reaction AlH3(N(CH3)3)* → AlH2(N(CH3)3)* + H* on Al-terminated θ-CuAl2(001) precovered with 21.9 Cu per nm², cell cross-section 1.46 nm^2 by optB88-vdW//rev-vdW-DF2 (remark: the same calculation in rev-vdW-DF2 missed its lab check on clean surfaces' barriers; the layer has a lower arrangement that the search missed; the barrier may be far too high, as the path may not begin at the reactant's lowest pose; the surface itself rearranges; counts from the reactant's rearranged layer; the top may be too high, as its layer is in a higher form than the reactant's; the layer is metastable) => saddle-point energy with respect to the gaseous reactant -1.67 eV, transition-state energy relative to that on the clean surface, both referenced to the gas phase -0.63 eV
the reaction MoCl5* → MoCl4* + Cl* on Si-terminated tetragonal MoSi2(112) precovered with 19.4 Mo per nm², 1.24 nm² cell by optB88-vdW//rev-vdW-DF2 (remark: the same calculation in rev-vdW-DF2 missed its lab check on clean surfaces' barriers; the saddle has no imaginary mode on a rigid slab; further bonds break past the saddle) => saddle-point energy with respect to the gaseous reactant -8.04 eV
the reaction N2H4* → 2 NH2* on Rh(111) precovered with 6.0 Cl per nm², 1.01 nm² cell by optB88-vdW//rev-vdW-DF2 (remark: the same calculation in rev-vdW-DF2 missed its lab check on clean surfaces' barriers; the barrier may be too low, as DFT didn't follow the whole path; any barrier to entering the layer is left out) => saddle-point energy with respect to the gaseous reactant -1.06 eV
loss of one H atom from adsorbed SiH(CH3)3 to the Ru(0001) surface, leaving Si(CH3)3* and H*, at a silicon precoverage of 11.8 atoms per nm², cell cross-section 1.02 nm^2 by RPBE//rev-vdW-DF2 (remark: the surface itself rearranges; counts from the reactant's rearranged layer) => saddle-point energy with respect to the gaseous reactant 0.59 eV
bond-breaking step MoO2Br2* → MoO2Br* + bromine adatom on molybdenum (110) with a preadsorbed NH density of 10.7 nm⁻², cell cross-section 1.12 nm^2 by optB88-vdW//rev-vdW-DF2 (remark: the same calculation in rev-vdW-DF2 missed its lab check on clean surfaces' barriers; the barrier may be far too high, as the path may not begin at the reactant's lowest pose; the saddle has no imaginary mode on a rigid slab; the layer rearranges into a higher form than its reference, and a lower one may exist) => saddle-point energy with respect to the gaseous reactant -1.91 eV, transition-state energy relative to that on the clean surface, both referenced to the gas phase 3.21 eV
elementary step CH3CH2CH3* → CH3CHCH3* + H* over the silicon-terminated (021) facet of C49-phase TiSi2 (axis convention a < c < b) by RPBE//rev-vdW-DF2 => saddle-point energy with respect to the gaseous reactant 1.90 eV
decomposition of adsorbed SiH3N(C(CH3)(NCH3))(CH3) to adsorbed N,N'-dimethylacetamidinate and adsorbed SiH3 over Ir(111), Me-amd: N,N'-dimethylacetamidinate by rev-vdW-DF2 (remark: this method missed its lab check; it probably has a faster way to split; only an estimate, as no saddle converged; a reactant or product has no intact minimum) => saddle-point energy with respect to the gaseous reactant -0.49 eV
*AlH2I → *AlH2 + *I on the Al/Rh-terminated RhAl(110) facet by rev-vdW-DF2 (remark: this method missed its lab check; the barrier may be far too high, as the path may not begin at the reactant's lowest pose; the saddle is mainly another motion than the bond's breaking) => saddle-point energy with respect to the gaseous reactant -2.60 eV
reaction NbCp(CO)4* → Nb(cyclo[CCHCHCHCH])(CO)4* + H* on Si-terminated NbSi2(10-12) precovered with 15.6 Nb per nm², cell cross-section 2.05 nm^2 by RPBE//rev-vdW-DF2 (remark: the barrier may be too high, as the path starts above the reactants' lowest state) => saddle-point energy with respect to the gaseous reactant -3.39 eV
reaction Al(dmap)(CH3)2* → Al(dmap)(CH3)* + CH3* on Cu(111), dmap: 1-dimethylamino-2-propoxide by RPBE//rev-vdW-DF2 => saddle-point energy with respect to the gaseous reactant 1.38 eV